Calculated properties

orthorhombic calcium titanate (space group Pnma, #62), Ca–Ti exchange defect, charge: 0 by DFT-r2SCAN => total energy change on exchanging the positions of two nearby atoms 3.48 eV